* Mn3ZnC (space group Pm-3m), Cd substituting for Zn, 1 in 7: BEEF-vdW (remark: doubtful: it includes the strain energy of another functional's geometry) substitution energy 0.62 eV
* ordered Si₀.₅Ge₀.₅ (space group P2₁/m), neutral V_Si (next to 2 Ge and 2 Si), supercell size: 48 atoms, chemical potential limit: Ge-rich: N12 (remark: doubtful: it includes the strain energy of another functional's geometry) formation energy 2.57 eV
* Ag₂GeTe₃ (space group Imm2): SevenNet-0 (machine-learned potential) bulk modulus K 37 GPa
* Ag₂Cu₅Al₅ (space group P3m1): HSE12s bulk modulus K 95 GPa
* A15 triniobium germanide (space group Pm3̄n), Na_Ge, 1 out of 8: r2SCAN meta-GGA substitution energy 4.63 eV
* ThFe₂Ge₂ (space group I4/mmm): r2SCAN-L DOS near E_F (about ±0.2 eV) 0.658 states/eV per atom
* AuAgCu2 (space group Pmmm), (110) surface, 4.4 Å film: r2SCAN meta-GGA DOS near E_F (about ±0.2 eV) 0.274 states/eV per atom
* Ti₂VIr (space group Fm3̄m): SOGGA11 net spin moment 0.06 μB/atom